Sr2Mn(BO3)2 (R-3m) was studied in r²SCAN+U, where its Curie–Weiss temperature equals -37 K.
orthorhombic Ni₂Se (Cmcm) was studied in r²SCAN+rVV10, where its NN Ni–Se separation equals 2.30 Å.
Within r²SCAN with spin–orbit coupling, triclinic ReClF₃ (P1̄) is found to have a valence-band spin splitting of 0.00 meV, a VB spin-splitting coefficient α of 0.00 eV Å, a spin splitting ΔCB of 0.00 meV and a coefficient α of the linear-in-k spin splitting in the conduction band of 0.00 eV Å.
Within r²SCAN+rVV10, triclinic C₁₈H₁₆CdN₁₄O₂ (P1̄) is found to have an average Bader volume per Cd atom of 14.9 Å^3, an average Bader volume per C atom of 9.5 Å^3, an average Bader volume per O atom of 18.1 Å^3, an average Bader volume per N atom of 13.0 Å^3 and an average Bader volume per H atom of 4.6 Å^3.